Computed values

compound; symmetry; measured; functional; mean linear thermal expansion coefficient at 300 K within the full quasi-harmonic approximation (r2SCAN) [×10⁻⁶ K⁻¹]; r²SCAN fraction of the positive part of CTE(300 K) compensated by modes with γi < 0 [%]
fcc thorium; -; linear thermal expansion coefficient 11 10⁻⁶/K (fcc, 273 to 373 K); DFT (r2SCAN); 12.5; 0.00
PbMg7Sc16O32; P-43m; -; DFT (r2SCAN); 7.0; 3